When a Sc substitutional on Ta (Sc$_{\mathrm{Ta}}$) in rhombohedral barium lanthanum tantalum oxide Ba$_{2}$LaTaO$_{6}$ in R$\bar{3}$, No. 148 (substitution level 1/4) is calculated with r2SCAN, the substitutional energy is 4.7 eV.

When the monoclinic Pb$_{3}$MgS$_{3}$Se(010) surface in Cm, No. 8 (6.1 Å thick film) is calculated with TASK, the E$_{vac}$ − E$_{VBM}$ is 4.7 eV.

We ran SOGGA on Cd substituting for Mg (3-fold site) in Ca3Mg7Zn4 in C2/m (1 in 21) and found that its DOS near E$_{F}$ (about ±0.4 eV) is 0.551 states/eV per atom.

We ran vdW-DF2 on a neutral Pd-on-Mg antisite (site 1 of 3) in Mg2Pd3Sb in P-3m1 (36-atom cell) and found that its DOS near E$_{F}$ (about ±0.4 eV) is 0.363 states/eV per atom.

We ran N12-SX on the monoclinic cesium magnesium indium arsenide CsMgInAs$_{2}$(010) surface in C2/m, No. 12 (8.8 Å thick film) and found that its calculated E$_{g}$^dir is 1.208 eV.

We ran PBEsol on a Fe substitutional on Si (Fe$_{\mathrm{Si}}$) in monoclinic lanthanum oxyorthosilicate in P2$_{1}$/c, No. 14 (substitution level 1/4) and found that its total magnetization of the cell is 4 μB and its largest on-site spin moment is 2.706 μB.

We ran HSE06 on tetragonal Bi$_{2}$Ti$_{2}$Sr$_{2}$OF$_{2}$ in I4/mmm, No. 139 and found that its calculated bandgap energy is 0.0 eV.

When Na4Y2ScInSe8 in C2/m is calculated with PET-OMat-S (machine-learned potential), the formation energy from the elements is -1.4 eV per atom.

When a Re substitutional on Al (Re$_{\mathrm{Al}}$) in chalcopyrite silver aluminum selenide (substitution level 1/8) is calculated with r2SCAN, the cell parameter a is 5.990 Å, the lattice parameter c is 10.99 Å, the average bond length at the dopant site (4 nearest neighbors) is 2.401 Å and the volumetric strain based on volume per atom is 0.114 %.

We ran vdW-DF-cx on the tetragonal intermetallic Ag$_{3}$CuAl$_{3}$(110) surface in I4mm, No. 107 (4.2 Å thick film) (remark: doubtful) and found that its DOS near E$_{F}$ (about ±0.2 eV) is 0.319 states/eV per atom.

When neutral antisite Ga on the Al sublattice (Ga$_{\mathrm{Al}}$) in rhombohedral indium gallium aluminum arsenide In$_{2}$GaAlAs$_{4}$ in R3m, No. 160 (32-atom simulation cell) is calculated with HSE06, the calculated largest energy gap near the Fermi level is 0.737 eV and the calculated highest occupied to lowest unoccupied eigenvalue gap is 0.737 eV.

When neutral antisite Sb on the Se sublattice (Sb$_{\mathrm{Se}}$) (site 1 of 2) in monoclinic Ge$_{3}$Sb$_{2}$Se$_{2}$Te$_{4}$ in Cm, No. 8 (33 atoms per supercell, pure elements as reference) is calculated with rVV10 (remark: doubtful: it relaxed to a cell whose proportions differ from the given one's by over 8%), the ΔE$_{f}$ is 0.6 eV.